Computed values

We ran r2SCAN on Zr2TiAg (P4/mmm) and found that its C13 is 94.61 GPa, its C33 is 142.9 GPa, its C44 is 67.09 GPa, its polycrystalline Poisson's ratio ν (Hill average) is 0.316, its vL (polycrystal) is 4.877 km s⁻¹ and its shear sound speed (polycrystalline) is 2.531 km s⁻¹.

When Fr2MoAgI6 (Fm-3m) is calculated with HSE06, the highest spin moment of any atom is 2.603 Bohr magnetons.

We ran MACE-MPA-0 (machine-learned potential) on Zr3VCo2 (Fmm2) and found that its average volume per atom is 17.2 Å³ per atom.

When ScTiRh (P4/nmm) (using the ScTiCu cell parameters) is calculated with r2SCAN, the average distance from each atom to its closest neighbor is 2.695 Å and the average nearest-neighbor distance at the 13-coordinate Rh site is 2.867 Å.

When tetradymite-type Hf2PTe2 is calculated with BEEF-vdW (remark: without LO-TO splitting), the highest phonon wavenumber at q = 0 (without LO–TO splitting) is 337 cm⁻¹.

When K5AuO2Te (P4/mmm) is calculated with PBEsol+D3, the average volume per atom is 28.5 Å³ per atom.

We ran r2SCAN on As2ZrO5 (Cmc2_1) and found that its average volume per atom is 15.1 Å³ per atom.

We ran PET-OMat-S (machine-learned potential) on IrBiP (P2_1/c) and found that its Hill shear modulus is 70.12 GPa, its aggregate Young's modulus Y (VRH) is 177.9 GPa, its highest phonon frequency at q = 0 for the cell used in the calculation is 452.0 cm⁻¹, its polycrystalline Poisson's ratio ν (Hill average) is 0.269, its vL (polycrystal) is 4.337 km s⁻¹ and its shear sound speed (polycrystalline) is 2.439 km s⁻¹.

We ran r2SCAN on AuMgBi (P3m1) and found that its density of electronic states g(E) within roughly 0.2 eV on either side of the Fermi level is 0.373 states/eV per atom, its mean magnitude of the group velocity on the Fermi surface is 8.786 10⁵ m/s, its C11 is 67.31 GPa, its C12 is 31.00 GPa, its C13 is 34.46 GPa and its C33 is 35.21 GPa.

When RbCsCaH4 (I4mm) is calculated with r2SCAN+D3(BJ), the theoretical energy band gap is 3.55 eV.

We ran PBEsol on Sr6SeSTe4 (C2/m) and found that its average volume per atom is 33.2 Å³ per atom.

When InGeSb (P3m1) is calculated with PBEsol+D3(BJ), the density of electronic states g(E) within roughly 0.4 eV on either side of the Fermi level is 0.344 states/eV per atom.